Simulation summary

am-InGaZnO4, O atom (bonded to 1 In, 1 Ga and 2 Zn at 1.84 to 2.42 Å), defect-free, quenched sample 8 by LAK on r²SCAN geometries (remark: such values missed their lab check; a learned potential made the glass) -> ¹⁷O C_Q 3.50 MHz